1. fluorite-type CoSi2 in Fm-3m, Ir on Co's site: RPBE (remark: not checked against measurements) relaxation volume 8.0 Å³, slope of the defect formation energy versus biaxial strain in the (001) plane (tensile positive) -64 meV/%, strain derivative of the defect formation energy under uniaxial tension along [100] -20 meV/%
2. the gas-phase dissociative electron attachment e⁻ + Ga(OH)3 → Ga(OH)2⁻ + OH: ωB97M-V//ωB97X-D3(BJ) (remark: not checked against measurements) minimum energy thermochemically required for the reaction at 0 K 2.20 eV
3. Ti(CH3)2Cp2 adsorbed on Si-terminated C49-TiSi2(021) (axes a < c < b): optB88-vdW//rev-vdW-DF2 (remark: the same calculation in rev-vdW-DF2 missed its lab check) chemisorption or physisorption energy (negative if bound) -1.31 eV, E_f [reference phases: Ti(s), CH4(g), H2(g)] 9.97 eV
4. reaction of adsorbed BH3 with adsorbed F to give adsorbed BH2 and adsorbed HF on Mo(110) pre-covered with 7.1 F atoms per nm², surface cell area 1.12 nm²: rev-vdW-DF2 (remark: not checked against measurements; the layer rearranges into a higher form than its reference, and a lower one may exist; an adsorbed state may be short-lived) ΔrE for separately adsorbed species 1.02 eV